Calculated properties

| Compound | Space group | Theory | Remark | ΔH_mix relative to MgPbSSe (C2/m) and MgSnSSe (C2/m) [meV per atom] |
|---|---|---|---|---|
| monoclinic Mg2SnPbS2Se2 | Cm | DFT (LDA) | doubtful: it includes the strain energy of another functional's geometry | 1.876 |